Simulation summary

When Rh-substituting Mn at the [001] symmetric tilt Σ5 (310) grain boundary in CsCl-type RhAl (solute replacing Rh at 1.3 Å from the GB plane, coverage of 1 atom per 0.84 nm²) is calculated with r2SCAN (remark: not checked against measurements), the E$_{seg}$ relative to a substitutional site in bulk RhAl (negative if bound) is -0.81 eV. When Mn substituting for Rh at the coincidence interface of RhAl(110) with O-terminated α-quartz SiO2(0001) (one solute atom per 1.25 nm², matched at 10:6 surface cells, rotated by 0°, SiO2 strained by 0.9% and -1.1%) is calculated with RPBE (remark: not checked against measurements; an idealized interface, with no sites tried inside the SiO2; the partner has distorted), the min E$_{seg}$ vs. substitutional solute in bulk RhAl (E$_{seg}$ < 0: segregation favored) is -2.61 eV.